First-principles data

According to r²SCAN+U, FeO<sub>5</sub>ScZn<sub>2</sub> [Pm, monoclinic] has a mean atomic volume of 11.6 Å3/atom. At the DFT-r2SCAN level, AlTe [R3m, rhombohedral] shows a mean atomic volume of 32.7 Å3/atom.